DFT results

Formula & Space group & System & Functional & Remark & Result & experimental value \\
\hline
BN & #187 & - & r2SCAN+rVV10 & - & bulk modulus B 146 GPa & BN (4-coordinate): bulk modulus = 369 GPa \\
AuCo2AlO4 & #12 & - & r2SCAN meta-GGA & - & near-Fermi-level density of states (DOS, window half-width ≈ 0.2 eV) 0.299 states/eV per atom & - \\
In2AlAsSb2 & #44 & -1.5% biaxial strain in the (001) plane & SevenNet-0 (machine-learned potential) & without LO-TO splitting & top zone-centre optical mode 302 cm-1 & - \\
NbWHf2O8 & Cm & - & r2SCAN meta-GGA & doubtful & E_f -2.96 eV atom⁻¹ & - \\
TaMnMoP3 & R3 & - & r2SCAN meta-GGA & - & near-Fermi-level density of states (DOS, window half-width ≈ 0.2 eV) 0.473 states/eV per atom; electron spin polarization in an energy window around EF 51.36 %; maximum local spin moment 2.991 Bohr magnetons & - \\
MoO3 & - & atomically thin sheet, -1% uniaxial strain in its plane, at right angles to a shortest lattice vector & MACE-MPA-0 (machine-learned potential) & - & elastic strain energy 0.330 meV/atom; uniaxial stress as force per unit width (positive for tension) -0.609 N/m & - \\
LaScO3 & #167 & - & DFT-LDA & - & length of lattice vector a 5.698 angstrom; unit-cell parameter c 13.59 angstrom; density 6.046 g/cm³; avg. NN distance rNN 2.117 angstrom; smallest first-neighbour distance of lanthanum 2.333 angstrom; d_max from La to its first coordination shell 2.333 angstrom & LaScO3 (perovskite, Pnma): density = 5.786 g/cm³ (from unit-cell volume) \\
PbAl2TiO6 & #121 & - & MACE-MPA-0 (machine-learned potential) & without LO-TO splitting & top zone-centre optical mode 738 cm-1 & - \\
marcasite-type RuP2 & - & +1% uniaxial strain along [100] & DFT-LDA & - & hole effective mass mh* harmonically averaged over directions 0.253 mₑ; elastic strain energy 1.570 meV/atom; uniaxial tensile stress (negative in compression) 3.503 GPa & - \\
ordered Mg0.4Zn0.6O & #44 & -2% uniaxial strain along [100] & PBE+D3(BJ) & - & calculated minimum direct band gap 1.582 eV & Mg0.4Zn0.6O (alloy, wurtzite, P63mc): optical gap = 4.35 eV (film, 298 K, direct-gap plot, excitonic edge, barrier layer, optical transmittance) \\
ordered MoS1.75Se0.25 & #8 & -1.6% biaxial strain in the (100) plane & r2SCAN+D3(BJ) & - & average volume per atom 17.7 Å³/atom & - \\
WMoSe4 & - & sheet & SevenNet-0 (machine-learned potential) & doubtful & E_f -0.67 eV atom⁻¹ & - \\